DFT results

amorphous HfO2 with 6.7 OH per nm², Hf(NO3)4 adsorbed on a full inhibitor layer of (dimethylamino)trimethylsilane (bound by SiMe3(NMe2) + H* → SiC3H9* + C2H7N; 2.5 per nm²), less one molecule per cell,, 1.19 nm² cell by HSE06-D3(BJ)//r2SCAN+rVV10 (remark: not checked against measurements; one patch of a glass that a learned potential made) → energy change on adsorption of the intact molecule (negative if bound) -2.02 eV
O-terminated TiN(111) with 1 ML O on the sites of the next N layer and H on 1/3 of the O atoms, bis(acetylacetonato)dicarbonylruthenium adsorbed, in-plane cell area 1.62 nm² by r2SCAN+rVV10 (remark: not checked against measurements) → energy change on adsorption of the intact molecule (negative if bound) -1.07 eV
bare (111) face of copper, Si2Cl6 adsorbed on a full inhibitor layer of aniline (bound by aniline → C6H6N* + ½ H2; 5.4 per nm²), in-plane cell area 1.48 nm² by optB88-vdW//r2SCAN+rVV10 (remark: not checked against measurements) → energy change on adsorption of the intact molecule (negative if bound) -0.50 eV
bare W(110), tris(tert-butoxy)(hydroxy)silane adsorbed on a full inhibitor layer of butanethiol (bound by BuSH → C4H9S* + ½ H2; 6.1 per nm²), less one molecule per cell,, 1.48 nm² cell by rev-vdW-DF2//r2SCAN+rVV10 (remark: not checked against measurements; the reference layer relaxed to a lower form) → energy change on adsorption of the intact molecule (negative if bound) -0.65 eV
bare (0001) face of ruthenium, bis(ethylcyclopentadienyl)ruthenium adsorbed on a full inhibitor layer of octylphosphonic acid (bound by OctPO3H2 → PC8H18O3* + ½ H2; 5.7 per nm²), in-plane cell area 1.57 nm² by optB88-vdW//r2SCAN+rVV10 (remark: not checked against measurements; includes a rearrangement of the surface) → energy change on adsorption of the intact molecule (negative if bound) -0.65 eV
amorphous SiO$_{2}$ with 4.1×10¹⁴ OH/cm², bis(ethylcyclopentadienyl)ruthenium adsorbed on a full inhibitor layer of (dimethylamino)dimethyl(3,3,3-trifluoropropyl)silane (bound by SiMe2(C2H4CF3)(NMe2) + H* → SiC5H10F3* + C2H7N; 2.1 per nm²), less one molecule per cell,, in-plane cell area 1.45 nm² by r2SCAN+rVV10 (remark: not checked against measurements; one patch of a glass that a learned potential made; the slab has a lower form) → energy change on adsorption of the intact molecule (negative if bound) -1.16 eV
amorphous Al$_{2}$O$_{3}$ with 7.2×10¹⁴ OH/cm², H2 adsorbed on a full inhibitor layer of butanoic acid (bound by nPrCOOH + OH* → C4H7O2* + H2O; 4.5 per nm²), in-plane cell area 1.11 nm² by optB88-vdW//r2SCAN+rVV10 (remark: r2SCAN+rVV10 missed its lab check on layers' densities and losses; one patch of a glass that a learned potential made; the reference surface relaxed to a lower form; the slab has a lower form) → energy change on adsorption of the intact molecule (negative if bound) -0.11 eV